Simulation summary

formula & system & functional & Ge-Ge Wiberg bond order (bond to the leaving group) & intrinsic atomic orbital charge on the central Ge [e] & intrinsic atomic orbital charge on the leaving Ge [e] & Ge-F Wiberg bond order (new bond) \\
\hline
the intermediate in the aqueous cleavage of the Ge-Ge bond of GeH2(GeH3)-GeH3 (a cluster model of germanium) by HF2⁻ & no further explicit waters, etchant at 1 mol/L, direct path with no adduct; at this point: with the bond broken and a new group on the center & ωB97M-V/SMD//B3LYP-D4 & 0.05 & 0.71 & -0.24 & 0.54 \\